{"formula": "palladium platinum sulfide (Pd3PtS8)", "sg": "P-3m1", "xc": "SCAN+rVV10", "mixing energy relative to PdS2 and PtS2 in the P-3m1 structure [meV/atom]": 0.152}
{"formula": "palladium platinum sulfide (PdPtS4)", "sg": "P2/m", "xc": "r2SCAN+rVV10", "remark": "doubtful: it includes the strain energy of another functional's geometry", "mixing energy relative to PdS2 and PtS2 in the P-3m1 structure [meV/atom]": 1.318}